Computed values

According to DFT-r2SCAN, TiV₂O₅ (Cmcm) has a max. atomic spin moment m_s of 1.580 μB.
At the DFT-HSE06 level, AlMoTi₂ (P4/mmm) shows a density of states N(E) averaged over approximately E_F ± 0.2 eV of 0.396 states/eV per atom and an average electron speed at the Fermi level of 5.620 10⁵ m/s.